[HSE06] ordered ZnSe0.125Te0.875 [Pmm2, orthorhombic], shear strain of +2.4% between the [100] and [001] directions: calculated band gap = 1.93 eV
[PBEsol] silicon(IV) oxide (SiO2) [P212121, orthorhombic], (001) biaxial strain, ε∥ = +1%, ε⊥ = 0: mean electron effective mass = 0.55 electron masses [experiment: SiO2 (amorphous): electron mass = 0.5 m_e (film, tunnelling effective mass, thermally grown thin oxide, Fowler-Nordheim tunnelling)]
[PBEsol+SOC] iron monoboride (FeB) [Pnma, orthorhombic], UUDD spin arrangement: net magnetic moment = 0.00 μB per atom [experiment: FeB (Pnma): saturation moment per atom = 0.56 μB (extrapolated to 0 K)]
[PBEsol] NiPt6In [P4/mmm], +2% biaxial strain in the (100) plane: volume = 15.1 Å³ per atom